DFT results

According to PBEsol+D3, In2Al9GeAs2Sb10 in P3m1 (middle pair) (remark: doubtful: it includes the strain energy of another functional's geometry) has an interaction energy of the pair (negative for attraction) of 0.051 eV.
According to r2SCAN meta-GGA, ZnHgSeTe in C2 has a hole mass (harmonic mean over directions) of 0.108 m_e and an energy of mixing from Hg2SeTe and Zn2SeTe in the I-42m structure of 8.112 meV/atom.
At the vdW-DF3-opt2 level, Sr4Au3Bi in I4/mmm shows a density of states within about 0.4 eV of the Fermi level of 0.494 states/eV per atom.
According to DFT-LDA, platinum-site zinc in RuRh2Pt in I4/mmm (12.5% Zn) has a density of states within about 0.4 eV of the Fermi level of 1.148 states/eV per atom.